Simulation summary

According to r2SCAN+rVV10, averaged at 300 K, alpha-Ga2O3 (R-3c) has an average hole effective mass of 1.94 m_e. According to r2SCAN, averaged at 300 K, IF5 (I4) has an average hole effective mass of 19.69 m_e. At the r2SCAN+rVV10, averaged at 300 K level, YBiCl₆ (Amm2, no. 38) shows an average hole effective mass of 2.02 m_e. At the r2SCAN+rVV10, averaged at 300 K level, TeClF5 (P1) shows an average hole effective mass of 11.58 m_e. At the r2SCAN+rVV10, averaged at 300 K level, Na₂PbF₆ (sodium hexafluoroplumbate) (P3̄1m, no. 162) shows an average hole effective mass of 11.47 m_e. At the r2SCAN+D4, averaged at 300 K level, scheelite-type bismuth arsenate shows an average hole effective mass of 1.26 m_e.